First-principles data

1. trigonal NbTiC (space group P3m1, No. 156): DFT-PBEsol calculated band-gap energy 0.0 eV
2. tetragonal Ni2HfSi2 (space group I4/mmm, No. 139), niobium substitutional on hafnium (NbHf), site fraction 1/5: DFT-PBEsol lattice parameter a 3.678 Å, unit-cell parameter c 9.686 Å, doped-site bond distance d_avg, averaged over the 16 nearest neighbours 2.937 Å, volume change per atom -0.879 %
3. 1T-tantalum diselenide (space group P-3m1, No. 164): DFT (LDA) calculated band-gap energy 0.0 eV; vs experiment: TaSe2 (2H, P63/mmc): band gap 0 eV (a metal, no gap)
4. tetragonal Mn2Na2AsSb (space group P4mm, No. 99), lead substitutional on arsenic (PbAs), site fraction 1/4: DFT-PBEsol (remark: doubtful) total magnetic moment per cell 0.187 μ_B, maximum local spin moment 3.447 μ_B